Ba2TaO4 (I4/mmm), -1.6% uniaxial strain along [001] by r2SCAN+rVV10 → density of states within about 0.2 eV of the Fermi level 0.280 states/eV per atom, energy relative to the unstrained cell 2.347 meV/atom, uniaxial stress, positive in tension -3.246 GPa